ordered GeS1.5Se0.5, two-dimensional crystal by PBE+SOC (remark: doubtful) -> IP 5.8 eV
WMoSe4, sheet, +2.25% uniaxial strain along a shortest lattice vector by GGA-PBEsol -> IP 5.3 eV
Sn3Se5Te, two-dimensional crystal by r²SCAN (remark: doubtful) -> IP 5.6 eV
Sn2Pt2S4Te3Se, two-dimensional crystal by HSEsol (remark: doubtful: the step to a band edge, which was taken from another method's bands, may not hold here) -> IP 5.0 eV
Bi2Ga2SeS3Te2, two-dimensional crystal by revPBE (remark: doubtful) -> IP 5.2 eV
GeAsSe, two-dimensional crystal, uniaxial strain of -1% in the sheet plane, transverse to the shortest primitive vector by GGA-PBEsol -> IP 5.7 eV
SnS2, sheet by r²SCAN -> IP 7.1 eV
MoSe2, sheet, -1.5% biaxial strain in its plane by HSE -> IP 5.7 eV